Computed values

compound & symmetry & theory & theoretical bandgap with any SOC correction, minus the depth of the hole polaron level [eV] \\
\hline
K2VSeO5F & P21/c & derived from HSE06, and from the study of self-trapping (r2SCAN, with the carrier's self-interaction removed), with any spin-orbit correction & 2.10 \\
Zn(NH2)2 & I-42d & derived from HSE06, and from the study of self-trapping (r2SCAN, with the carrier's self-interaction removed), with any spin-orbit correction & 2.33 \\
SnSO4 & Pnma & derived from HSE06, and from the study of self-trapping (r2SCAN+rVV10, with the carrier's self-interaction removed), with any spin-orbit correction & 2.97 \\
Rb(HNO3)3(NO3) & R3 & derived from HSE06, and from the study of self-trapping (r2SCAN+rVV10, with the carrier's self-interaction removed), with any spin-orbit correction & 2.06 \\